1. ScIr2 (space group Cmmm): DFT-r2SCAN volumetric mass density 15.20 g cm⁻³, energy above the convex hull of competing phases 124 meV atom⁻¹, energy of cohesion 6.82 eV atom⁻¹, electronic DOS g(EF) 0.83 per eV per atom
2. CsRa4B3N6 (space group No. 229): DFT-r2SCAN volumetric mass density 6.41 g cm⁻³, energy above the convex hull of competing phases 59 meV atom⁻¹, energy of cohesion 4.80 eV atom⁻¹
3. Ca3ScAlSb4 (space group No. 58): DFT-r2SCAN mean atomic volume 29.0 Å³/atom
4. YBiCo2Se5 (space group No. 11): r2SCAN+rVV10 volumetric mass density 5.99 g cm⁻³, energy above the convex hull of competing phases 74 meV atom⁻¹, energy of cohesion 4.17 eV atom⁻¹, electronic DOS g(EF) 0.15 per eV per atom
5. perovskite NaWO3: DFT-r2SCAN bulk modulus B 231 GPa
6. TlAgHgTe2 (space group Pmc21): r2SCAN+rVV10 shear modulus G 11 GPa, E-modulus 31 GPa
7. Zn3PoO6 (space group No. 146): DFT-r2SCAN total magnetic moment per atom 0.00 Bohr magnetons per atom
8. K3Tm(PO4)2 (space group No. 11): DFT-r2SCAN formation energy per atom -2.84 eV atom⁻¹
9. Ba2Sm2ZnNiMnFeO10 (space group No. 115): r2SCANh formation energy per atom -2.65 eV atom⁻¹
10. Co3TiS5 (space group P21/c), no spin: r2SCAN+rVV10 mean atomic volume 14.3 Å³/atom
11. SnCF8 (space group No. 7): r2SCAN+rVV10 calculated band-gap energy 4.81 eV
12. CaLa2Po4 (space group No. 10): DFT-r2SCAN total magnetic moment per atom 0.00 Bohr magnetons per atom
13. Y2ZnGeO6 (space group No. 88): DFT-r2SCAN volumetric mass density 5.48 g cm⁻³, energy above the convex hull of competing phases 35 meV atom⁻¹, energy of cohesion 5.90 eV atom⁻¹
14. YScO3 (space group R-3): DFT-r2SCAN mean atomic volume 13.0 Å³/atom
15. La3Mn2Os3O14 (space group C2): r2SCAN+U mean atomic volume 12.9 Å³/atom
16. TiRu3B2 (space group No. 12): DFT-r2SCAN formation energy per atom -0.52 eV atom⁻¹
17. Cu2MoTe5 (space group No. 187): r2SCAN+rVV10 mean atomic volume 24.6 Å³/atom
18. CuGa3O5 (space group No. 187), without spin polarization: DFT-r2SCAN formation energy per atom -1.76 eV atom⁻¹
19. FeWO4Cl (space group No. 129), (001)-oriented surface: r2SCAN+U+rVV10 surface formation energy 0.32 J/m2
20. Co2O(PO4) (space group I41/amd): r2SCAN+U mean atomic volume 10.8 Å³/atom
21. manganese disilicide (space group No. 70): DFT-r2SCAN maximum local moment m_max 1.55 μB, Js 0.00 T, magnitude of the spin polarisation P at the Fermi energy 0.00 %, FM stabilisation energy against the most favourable competing order -12 meV per magnetic atom
22. Zn8Fe2O11 (space group No. 3): r2SCAN+U maximum local moment m_max 3.79 μB, Js 0.00 T, FM stabilisation energy against the most favourable competing order -232 meV per magnetic atom
23. Ba2Ru2ZnSb4 (space group I4mm): DFT-r2SCAN volumetric mass density 6.94 g cm⁻³, energy above the convex hull of competing phases 82 meV atom⁻¹, energy of cohesion 3.76 eV atom⁻¹, electronic DOS g(EF) 0.24 per eV per atom
24. Ta2MnC (space group No. 194), double counting: fixed, bands: r2scan, kelvin: 600: r2SCAN+DMFT at 600 K with a fixed double counting, paramagnetic paramagnetic DMFT band gap 0.0 eV, DMFT persistent local moment 3.08 μB, instantaneous local moment (DFT+DMFT) 3.39 μB
25. palladium monocarbide (space group No. 143): r2SCAN+rVV10 (remark: the magnetic order is undecided) total magnetic moment per atom 0.21 Bohr magnetons per atom
26. Mg2HgCdTe4 (space group R3m): DFT-HSE06 calculated min. direct gap 1.30 eV
27. GaTiSbO6 (space group No. 113): r2SCANh calculated min. direct gap 3.87 eV, calculated Eg^SOC 3.87 eV, volumetric mass density 5.83 g cm⁻³, energy above the convex hull of competing phases 26 meV atom⁻¹
28. AlHTe (space group No. 14): PET-MAD, harmonic, on a structure that the potential relaxed and DFT didn't lowest zone-center optical phonon frequency (MLIP, imaginary shown as negative) 52 1/cm, highest Γ-point phonon frequency without LO-TO splitting (machine-learning potential) 1758 1/cm, lowest vibrational wavenumber among modes that double the unit cell (machine-learned force field, negative when imaginary) 18 1/cm, largest imaginary phonon frequency from a machine-learning potential (given as negative, 0 if none) 0 1/cm, highest phonon frequency from a machine-learned interatomic potential 1800 1/cm, average vibrational frequency calculated with a machine-learned force field 474 1/cm
29. YMo2N3 (space group Cmmm): DFT-r2SCAN mean atomic volume 12.7 Å³/atom
30. YFe3Si2 (space group No. 194): DFT-r2SCAN calculated band-gap energy 0.00 eV
31. MgHf2Ta4N8H2 (space group P-3m1): DFT-r2SCAN volumetric mass density 11.59 g cm⁻³, energy above the convex hull of competing phases 58 meV atom⁻¹, energy of cohesion 6.55 eV atom⁻¹, electronic DOS g(EF) 0.02 per eV per atom
32. Be3SiB2 (space group P42/nmc), (102) surface: DFT-r2SCAN surface formation energy 1.45 J/m2